Computed values

## Pb3ZrSn2O9 in Cmmm
r2SCAN results
conduction-band effective mass: 0.33 mₑ

## Sn₂SSe, free-standing 2D crystal, on the lattice of Ge2SSe
PBEsol results
remark: doubtful
conduction-band effective mass: 1.42 mₑ

## LaYAl₂O₆ in R32
PBEsol results
conduction-band effective mass: 1.27 mₑ

## Ta₃NbO₁₀ in Pmm2, +3% uniaxial strain along [001]
PBE results
conduction-band effective mass: 0.61 mₑ